Calculated properties

| Compound | Symmetry | System | Method | Remark | Semilocal ionisation energy [eV] | Semilocal electron affinity [eV] |
|---|---|---|---|---|---|---|
| chalcopyrite MgSnP2 | - | (110) slab | r²SCAN | about 0.4 eV less on a face of like energy | 5.61 | 3.82 |
| Ba2InTaO6 | Fm-3m | (100) slab | r²SCAN | from the mean of two faces 2.0 eV apart | 5.22 | 0.42 |